Simulation summary

| Crystal | Case | Method | Remark | Result |
|---|---|---|---|---|
| amorphous hafnium aluminum lanthanum oxynitride (Hf<sub>0.5</sub>Al<sub>0.25</sub>La<sub>0.25</sub>O<sub>1.476</sub>N<sub>0.182</sub>) | - | r2SCAN+rVV10 | a learned potential made the glass | Cahill-Pohl minimum thermal conductivity at 300 K 0.89 W/(m K); Cahill–Pohl κ<sub>min</sub> in the high-temperature limit 0.99 W/(m K); longitudinal sound speed c<sub>L</sub> 4.90 km s⁻¹; transverse sound velocity 2.53 km s⁻¹ |
| amorphous Se<sub>0.7</sub>Sb<sub>0.15</sub>Si<sub>0.15</sub> | - | r2SCAN+rVV10 | a learned potential made the glass; its conductivities tend to be high | Cahill-Pohl minimum thermal conductivity at 300 K 0.24 W/(m K); Cahill–Pohl κ<sub>min</sub> in the high-temperature limit 0.25 W/(m K); longitudinal sound speed c<sub>L</sub> 2.10 km s⁻¹; transverse sound velocity 1.13 km s⁻¹ |
| amorphous In2O3 | Nb on In's site, mean over sites | HSE06 | this method failed its lab check; a learned potential made the glass; only 1 of 6 sites gave a value | charge-state transition level (+2/0) referenced to the VBM 2.56 eV; charge-state transition level (+2/0) under the CBM -0.47 eV |
| amorphous Co<sub>0.7</sub>B<sub>0.16</sub>W<sub>0.14</sub> | - | r2SCAN | a learned potential made the glass | harmonic specific heat at 100 K 0.175 J/g·K; harmonic specific heat at 150 K 0.241 J/g·K; harmonic specific heat at 200 K 0.280 J/g·K; harmonic specific heat at 250 K 0.303 J/g·K; harmonic specific heat at 300 K 0.318 J/g·K; harmonic specific heat at 400 K 0.336 J/g·K |
| amorphous La<sub>0.59</sub>Al<sub>0.31</sub>Hf<sub>0.1</sub>O<sub>1.55</sub> | - | r2SCAN | a learned potential made the glass | static relative permittivity ε<sub>r</sub> 18.935 |
| amorphous hafnium-silicon-oxygen (16.7 at.% Hf, 16.7 at.% Si and 66.7 at.% O) | In atom occupying a Si site (InSi), avg. over sites | HSE06 | this method failed its lab check; a learned potential made the glass | charge-state transition level (−1/−3) referenced to the VBM 4.57 eV; charge-state transition level (−1/−3) under the CBM 1.37 eV |
| amorphous Sb20Ge16Se64 | - | r2SCAN+rVV10 | a learned potential made the glass | density 4.68 g/cm³ |
| amorphous silicon-oxygen (33.3 at.% Si and 66.7 at.% O) | Pt atom occupying a Si site (PtSi) | HSE06 | this method missed its lab check; a learned potential made the glass; HSE06 spreads holes too much in silica | trap level σ over sites (vertical transition +1 → 0, energies from E<sub>v</sub>) 0.15 eV; trap level σ over sites (vertical transition 0 → +1, energies from E<sub>v</sub>) 0.09 eV; trap level σ over sites (vertical transition 0 → -1, energies from E<sub>v</sub>) 0.62 eV; trap level σ over sites (vertical transition -1 → 0, energies from E<sub>v</sub>) 0.25 eV; trap level σ over sites (vertical transition -1 → -2, energies from E<sub>v</sub>) 0.40 eV; trap level σ over sites (vertical transition -2 → -1, energies from E<sub>v</sub>) 0.58 eV |
| amorphous indium tin zinc oxide (Sn/(In+Sn+Zn) = 0.24, Zn/(In+Sn+Zn) = 0.2) | - | r2SCAN+rVV10 | a learned potential made the glass | harmonic specific heat at 100 K 0.172 J/g·K; harmonic specific heat at 150 K 0.249 J/g·K; harmonic specific heat at 200 K 0.307 J/g·K; harmonic specific heat at 250 K 0.350 J/g·K; harmonic specific heat at 300 K 0.380 J/g·K; harmonic specific heat at 400 K 0.418 J/g·K |
| amorphous Fe<sub>0.65</sub>Al<sub>0.2</sub>B<sub>0.15</sub> | - | r2SCAN | a learned potential made the glass | harmonic specific heat at 500 K 0.545 J/g·K; harmonic specific heat at 600 K 0.554 J/g·K |
| amorphous Ge32Se44.9S23.1 | - | r2SCAN+D3 | a learned potential made the glass | ΔE<sub>form</sub> -0.217 eV atom⁻¹ |
| amorphous Ta71Ni18Ti11 | - | r2SCAN | a learned potential made the glass | harmonic specific heat at 500 K 0.170 J/g·K; harmonic specific heat at 600 K 0.171 J/g·K |